hexagonal InTbO3 (P63cm)
functional: r²SCAN
elastic constant (C11): 231 GPa
elastic constant (C12): 120 GPa
elastic constant (C13): 118 GPa
elastic constant (C33): 273 GPa
elastic constant (C44): 71.5 GPa

V6Mo5Sb (Immm)
functional: r²SCAN
elastic constant (C44): 73.5 GPa
elastic constant (C55): 106 GPa
elastic constant (C66): 62.0 GPa

C12H8CdN8 (C2/c)
functional: r2SCAN+rVV10
elastic constant (C44): 4.2 GPa
elastic constant (C55): 9.4 GPa
elastic constant (C66): 5.9 GPa
elastic constant (C15): 5.9 GPa
elastic constant (C25): 0.2 GPa
elastic constant (C35): -4.8 GPa

tetragonal ordered BaMgGe0.5Si0.5 (P4mm)
functional: r²SCAN
elastic constant (C11): 81.3 GPa
elastic constant (C12): 10.5 GPa
elastic constant (C13): 22.3 GPa
elastic constant (C33): 52.3 GPa
elastic constant (C44): 20.6 GPa
elastic constant (C66): 38.2 GPa